DFT results

* Ge3Si5Sn2 (Cm), -0.75% uniaxial strain along [001]: SevenNet-0 (machine-learned potential) average volume per atom 23.9 A^3/atom
* C14H24Ge2 (C2/m): rVV10 theoretical band gap 4.35 eV
* Hg7Se5Te2 (R3m): r2SCAN crystallographic density Dx 7.774 g cm⁻³, average distance from each atom to its closest neighbor 2.700 Å, a 4.460 Å, cell parameter along the c axis 76.41 Å, average Hg-site bond length (4 nearest neighbors) 2.732 Å
* Hf2PtSbTi4 (Pm): AM05 DOS within ~0.2 eV of EF 0.960 states/eV per atom
* As2B7InP6 (P3m1), -0.8% biaxial strain in the (0001) plane: rev-vdW-DF2 DOS within ~0.4 eV of EF 0.112 states/eV per atom, strain energy per atom 1.998 meV atom⁻¹, direction-averaged in-plane stress σip (positive for tension) -2.848 GPa
* MoN3TaW (R3), +1.5% uniaxial strain along [0001], other dimensions held: MACE-MPA-0 (machine-learned potential) strain energy per atom 5.666 meV atom⁻¹, uniaxial tensile stress (negative in compression) 11.49 GPa
* V2Sn3Se10 (P-3m1), at 4 GPa: r²SCAN+D3(BJ) a 3.654 Å, cell parameter along the c axis 28.32 Å, crystallographic density Dx 6.329 g cm⁻³, average distance from each atom to its closest neighbor 2.603 Å, shortest V–X distance (X in the first shell) 2.523 Å, maximum first-shell bond length around vanadium 2.525 Å
* VNi7Ge2 (I4/mmm): PBEsol crystallographic density Dx 8.297 g cm⁻³, average distance from each atom to its closest neighbor 2.386 Å, a 3.534 Å, cell parameter along the c axis 19.46 Å, average distance from the Ni site to its first coordination shell 2.455 Å